{"formula": "amorphous In-Ga-Zn oxide (In:Ga:Zn = 1:3:2)", "case": "In atom (bonded to 6 O at 2.11 to 2.37 Å), defect-free, quenched sample 4", "xc": "r2SCAN meta-GGA", "remark": "such values missed their lab check, which had only other elements; a learned potential made the glass", "quadrupole coupling C_Q of ¹¹⁵In [MHz]": -240, "field-gradient asymmetry η": 0.75}
{"formula": "amorphous organosilicate dielectric (SiCOH) with a CH2 bridge fraction of 0.25 (model composition Si32C16O48H32)", "case": "reaction Si-O + HF → Si-F + H-O of one molecule with one Si-O bond, at one 1.63 Å bond picked as typical, with the attacked Si bonded to 4 O, and the leaving O to 2 Si at an angle of 128° to the bond, with the molecule beside it, before it reacts", "xc": "r²SCAN+rVV10", "remark": "the glass is a bond-switching model", "Bader charge of the attacked Si [e]": 3.26, "Bader charge of the leaving O [e]": -1.63, "Bader charge of the molecule's F [e]": -0.79, "Bader charge of the transferred H [e]": 0.75}
{"formula": "isolated system of two neutral magnesium atoms", "case": "lowest electronic state found, spin-unrestricted", "xc": "scalar-relativistic r²SCAN", "net number of unpaired spins (0.35 Å apart)": 0.00, "net number of unpaired spins (0.4 Å apart)": 0.00, "net number of unpaired spins (0.45 Å apart)": 0.00, "net number of unpaired spins (0.5 Å apart)": 0.00, "net number of unpaired spins (0.6 Å apart)": 2, "net number of unpaired spins (0.7 Å apart)": 2}
{"formula": "gaseous MoO(OH)", "case": "name: hydroxooxomolybdenum", "xc": "r²SCAN-D4//ωB97X-D3(BJ)", "remark": "the doublet is spin-contaminated, so the true gap may differ much", "electronic energy of the doublet relative to the quartet [eV]": 0.52}
{"formula": "Si2ON2", "sg": "Cmc21", "case": "chromium replacing silicon", "xc": "DD-RSH-CAM", "remark": "a charge may not be stable; a further charge may be stable; the carriers may be the host's own; this method missed its lab check", "highest stable charge [e]": 2}
{"formula": "stepped silicon (001)-(2×1) surface, rebonded SB edge structure, all other surface sites capped by H", "case": "reaction GeH3* + H* → GeH2* + H2(g) (elimination from an adsorbed fragment; the group's H leaves with the other site's H, and its Ge atom bonds to that site) at two neighbouring rebonded atoms at a step's foot (Si-GeH3 and Si-H), 4.73 nm² cell", "xc": "HSE06-D3(BJ)//r²SCAN+rVV10 with a CCSD(T) cluster correction", "remark": "not checked against measurements", "activation barrier [eV]": 3.07, "reverse barrier (from the adsorbed products) [eV]": 1.96}
{"formula": "water attack on cluster-modeled SiGeSn (SiH3-SnH3) with Si-Sn bond rupture in aqueous solution", "case": "3 further explicit waters, in pure water, direct path with no adduct", "xc": "DLPNO-CCSD(T)/CBS//B3LYP-D4 plus ωB97M-V/SMD solvation", "remark": "this method missed its lab check", "Gibbs energy barrier at 25 °C (largest rise from the reactants or any minimum reached first) [kJ/mol]": 84.9, "log10 of the Eyring rate per bond in s⁻¹ (25 °C, in pure water)": -2.1}
{"formula": "dual cation-doped m-ZrO2 (P21/c) with Al on 3.12% and Gd on 3.12% of cation sites and charge-compensating vacancies on 1.56% of O sites", "case": "stress-free, one quasi-random Zr30AlGdO63 cell", "xc": "DFT-LDA", "remark": "not checked against measurements", "mean optical permittivity": 5.21}
{"formula": "a-Al2O3 with OH coverage of 7.2 nm⁻²", "case": "Cl atom (bonded to Si; one of 2 alike) of intact adsorbed SiCl2, coverage 0.90 per nm²", "xc": "r²SCAN ΔSCF on r²SCAN+rVV10 geometries", "remark": "not checked against measurements; one small patch, and a learned potential made the glass; the surface is metastable, as it has a lower form; at best metastable, as a reacted form is lower; a bond of the surface opens", "core-level Cl 2p3/2 binding-energy shift (relative to Cl bonded to Si in gaseous SiCl2) [eV]": -2.26, "initial-state part of the Cl 2p3/2 shift (relative to Cl bonded to Si in gaseous SiCl2) [eV]": -1.42, "final-state (screening) part of the Cl 2p3/2 shift (relative to Cl bonded to Si in gaseous SiCl2) [eV]": -0.84}
{"formula": "m-HfO2", "case": "chromium replacing hafnium, charge +1, spin 1/2, about C1 symmetry, nucleus: O with 1 Cr at 1.83 Å and 2 Hf at 2.10 to 2.12 Å, 1.83 Å from the atom with the most spin", "xc": "HSE06 hybrid DFT", "principal ¹⁷O hyperfine value (smallest in size) [MHz]": 5.09, "principal ¹⁷O hyperfine value (middle in size) [MHz]": -8.07, "principal ¹⁷O hyperfine value (largest in size) [MHz]": 16.8, "core-polarization part of the isotropic ¹⁷O hyperfine coupling [MHz]": -4.02}
{"formula": "D8m W5Si3", "case": "averaged over orientations, single crystal with fully diffuse surfaces", "xc": "r²SCAN + spin-orbit coupling + a Boltzmann size-effect model", "remark": "not checked against measurements; its bulk resistivity comes from a calculation that missed its lab check", "square-wire resistivity at 295 K (5 nm wide) [μΩ cm]": 95.4, "square-wire resistivity at 295 K (10 nm wide) [μΩ cm]": 78.2, "square-wire resistivity at 295 K (20 nm wide) [μΩ cm]": 70.0, "square-wire resistivity at 295 K (50 nm wide) [μΩ cm]": 65.5}
{"formula": "the reaction CH3NH2* → CH3* + NH2* on Si-terminated C49-TiSi2(021) (axes a < c < b)", "xc": "r²SCAN+rVV10//rev-vdW-DF2", "remark": "not checked against measurements", "reaction energy (each species adsorbed separately) [eV]": -1.88}
{"formula": "amorphous InGaZnO4 generated with a cooling rate of 270 K/ps", "case": "In atom (bonded to 5 O; 3.47 Å from the defect) at an O vacancy holding one H (charge +1; as H on metal; the missing O was bonded to 2 In and 2 Ga; nearest metals Ga at 1.9 Å, In at 2.2 Å, Ga at 2.6 Å, In at 2.8 Å and In at 3.5 Å)", "xc": "LAK on r²SCAN geometries", "remark": "such values missed their lab check, which had only other elements; a learned potential made the glass", "quadrupole coupling C_Q of ¹¹⁵In [MHz]": -221}
{"formula": "gaseous InH(NMe2)⁻", "case": "singlet, anion of: (dimethylamido)hydridoindium", "xc": "ωB97X-D3(BJ)", "zero-point energy [eV]": 2.298}
{"formula": "TiN (100), bare", "case": "reaction MoCp2H2 → MoH2(C5H5)* + C5H5* (MoCp2H2 = bis(cyclopentadienyl)dihydridomolybdenum) at a full inhibitor layer of butanethiol (bound by BuSH → C4H9S* + ½ H2; 5.6 per nm²), less one molecule per cell,, 1.78 nm² cell, gas at 10 Pa", "xc": "transition-state theory on optB88-vdW//r²SCAN+rVV10", "remark": "not checked against measurements; from a constrained structure, not a true saddle; the inhibitors move aside, over an unknown barrier; the reference layer relaxed to a lower form; with estimated vibrations", "log10 of the rate constant of the reaction from the adsorbed state in s⁻¹ (250 °C)": -21.0}
{"formula": "Ruddlesden-Popper Sr3Ti2O7 with 2 Sn for Ti in 2 formula units", "case": "lowest arrangement found, stress-free, space group P21/m", "xc": "r²SCAN+rVV10", "remark": "not checked against measurements", "effective coordination number of Sn": 6, "largest displacement of Sn from its ideal site [Å]": 0.04, "mean bond length of Ti [Å]": 1.952, "shortest bond of Ti [Å]": 1.934, "effective coordination number of Ti": 6, "largest displacement of Ti from its ideal site [Å]": 0.08}
{"formula": "a-SiBCN containing 8 at.% H (Si28B24N54C8H10 cell)", "case": "reaction B-N + HF → B-F + H-N of one molecule with one B-N bond, at one 1.44 Å bond picked for a low transition state, with the attacked B bonded to 3 N, and the leaving N to 1 H, 1 B and 1 Si at angles of 116° and 118° to the bond", "xc": "PBE0-D3(BJ) on r²SCAN+rVV10 geometries", "remark": "not checked against measurements; the glass is a bond-switching model; this glass's gap and easiest reactions may be those of defects", "energy of the molecule beside the bond before it reacts (relative to the free gas and the empty glass) [eV]": -0.61}
{"formula": "aqueous cleavage of the Si-H bond of Si-H at a corner of a ten-atom cage cut from silicon and capped with H, as on a (111) face (a cluster model of silicon) by HF", "case": "3 further explicit waters, etchant at 1 mol/L, direct path with no adduct", "xc": "ωB97M-V/SMD//B3LYP-D4", "remark": "this method missed its lab check", "electronic energy of the reactant complex relative to the separated reactants [kJ/mol]": -22.2, "electronic energy of the transition state relative to the separated reactants (Si-F forms, Si-H breaks and 3 H transfers) [kJ/mol]": 92.3, "electronic energy of the product complex relative to the separated reactants [kJ/mol]": -47.6}
{"formula": "polar orthorhombic (Pca21) Hf0.5Zr0.5O2 with Mg on 3.12% of the cation sites and compensating vacancies on 1.56% of the O sites", "case": "(001) film at -1% biaxial strain, one quasi-random Zr16Hf15MgO63 cell, single domain, axis 1 the long one and 3 along the polarization as counted from fluorite", "xc": "DFT (PBEsol)", "remark": "not checked against measurements", "elastic constant C44 [GPa]": 82, "elastic constant C55 [GPa]": 85, "elastic constant C66 [GPa]": 124}
{"formula": "aqueous half-reaction [Fe(CH3N5)(OH)(H2O)4]²⁺ + e⁻ ⇌ [Fe(CH2N5)(H2O)5]⁺", "case": "ligand, in any protonation state: 5-aminotetrazolate", "xc": "PBE0-D3(BJ)/SMD//B3LYP-D4 with no outer waters and a literature proton hydration energy", "remark": "the same calculation in ωB97M-V/SMD missed its lab check; the method's mean absolute error on like measurements is 0.38 V", "standard reduction potential vs SHE [V]": 0.83}
{"formula": "the aqueous cleavage of the Si-Sn bond of Si(OH)3-SnH3 (a cluster model of SiGeSn) by OH⁻", "case": "3 further explicit waters, etchant at 1 mol/L, associative path", "xc": "ωB97M-V/SMD//B3LYP-D4", "remark": "this method missed its lab check", "Gibbs energy of the product complex relative to the separated reactants (25 °C) [kJ/mol]": -103.8}
{"formula": "N dangling bond (backed by two Si) with added H near the interface of nitrided SiO2 on Si(110)", "case": "0.2 Å into the Si from interface 2", "xc": "HISS", "remark": "one site in one model; shallow levels aren't counted; a lower structure may be missing", "stable charge across the gap of Si [e]": 0.00}
{"formula": "Cu2O(100) with 5.6 bridging OH per nm² (a model of copper's native oxide)", "case": "reaction O-H* + AlMe2(OiPr) → O-AlMe(OiPr)* + CH4 (AlMe2(OiPr) = isopropoxodimethylaluminium), 1.43 nm² cell", "xc": "HSE06-D3(BJ)//r²SCAN+rVV10", "remark": "r2SCAN+rVV10 missed its lab check on barriers; includes a rearrangement of the surface", "activation barrier (from the adsorbed state) [eV]": 0.66}
{"formula": "AlN(0001) with 75% of the surface Al atoms bearing NH2 and 25% bearing NH3", "case": "reaction N-H* + MoO2Br2 → N-MoO2Br* + HBr, 1.00 nm² cell", "xc": "ωB97M-V//r²SCAN+rVV10", "remark": "not checked against measurements; the adsorbed by-product has given its proton to another atom; the polar slab has an unscreened field", "reaction energy (from the separated reactants to the adsorbed products) [eV]": -0.38, "desorption energy of the gaseous product [eV]": 0.60}
{"formula": "HCN* → CN* + H* on the Al-terminated Al3Ta(110) surface", "xc": "harmonic transition-state theory on r²SCAN+rVV10//rev-vdW-DF2", "remark": "the same calculation in rev-vdW-DF2 missed its lab check on barriers", "log10 of the forward rate constant in s⁻¹ (200 °C)": 3.1, "log10 of the forward rate constant in s⁻¹ (300 °C)": 4.9, "log10 of the forward rate constant in s⁻¹ (400 °C)": 6.2, "log10 of the backward rate constant in s⁻¹ (300 °C, per site at unit coverages)": 7.4, "log10 of the reaction probability per collision from the gas (300 °C)": -0.5}
{"formula": "uncovered (110) face of tungsten", "case": "B atom (in BCl; bonded to Cl, and to 4 W of the surface) of reacted BCl3 (split into BCl (on W) and 2 × Cl (on W)), coverage 0.88 per nm²", "xc": "RPBE ΔSCF on r²SCAN+rVV10 geometries", "remark": "not checked against measurements; other products may be lower", "core-level B 1s binding-energy shift (relative to B bonded to 3 Cl in gaseous BCl3, after adding the adsorbate-free surface's work function) [eV]": -6.63}
{"formula": "amorphous SiO2 with 4.1 OH per nm², carrying the product of O-H* + MoCp2H2 → O-MoH(C5H5)2* + H2", "case": "H2 adsorbed, 1.45 nm² cell", "xc": "transition-state theory on r²SCAN+rVV10", "remark": "not checked against measurements; one patch of a glass that a learned potential made; the precursor's own reaction is doubtful; the slab has a lower form", "Arrhenius activation energy of molecular desorption (250 °C) [eV]": 0.04, "log10 of the prefactor of molecular desorption in s⁻¹ (250 °C)": 13.1, "log10 of the rate constant of molecular desorption in s⁻¹ (150 °C)": 12.6, "log10 of the rate constant of molecular desorption in s⁻¹ (250 °C)": 12.7, "log10 of the rate constant of molecular desorption in s⁻¹ (350 °C)": 12.7, "log10 of the rate constant of molecular desorption in s⁻¹ (450 °C)": 12.8}
{"formula": "Ca2Ni12As7", "sg": "P-6", "case": "r2SCAN structure", "xc": "HSE06 hybrid DFT", "mean Fermi velocity [×10⁵ m/s]": 3.77}
{"formula": "two-atom system of uncharged Sr and Mo in free space", "case": "lowest electronic state found, relative to the separate atoms", "xc": "scalar-relativistic LDA", "remark": "not checked against measurements", "interaction energy (0.3 Å apart) [eV]": 9779.8, "interaction energy (0.4 Å apart) [eV]": 4639.6, "interaction energy (0.45 Å apart) [eV]": 3322.8, "interaction energy (0.5 Å apart) [eV]": 2369.5, "interaction energy (0.6 Å apart) [eV]": 1302.0, "interaction energy (0.7 Å apart) [eV]": 779.8}
{"formula": "a-InGaO (In:Ga = 3:1)", "case": "In atom (bonded to 6 O; 2.96 Å from the defect) at interstitial H (charge -1; as H on metal; nearest metals In at 1.7 Å, Ga at 2.3 Å, In at 3.0 Å, Ga at 3.2 Å and Ga at 3.2 Å)", "xc": "HSE06 on r²SCAN geometries", "remark": "such values missed their lab check, which had only other elements; a learned potential made the glass; the structure isn't a minimum in HSE06; usually not the lowest form at this charge; includes a lasting rearrangement of the glass", "quadrupole coupling C_Q of ¹¹⁵In [MHz]": 353}
{"formula": "Pd adatom on free-standing graphene with a tetravacancy (one C and its three nearest neighbours removed)", "case": "where it lands", "xc": "r²SCAN+rVV10", "Bader charge of Pd [e]": 0.43, "shortest Pd-C distance [Å]": 1.91}
{"formula": "gas-phase dissociative ionization e⁻ + SiMe3(StBu) → SiMe2(StBu) + CH3⁺ + 2 e⁻", "xc": "r²SCAN-D4//ωB97X-D3(BJ)", "remark": "not checked against measurements", "thermochemical threshold energy at 0 K [eV]": 13.62}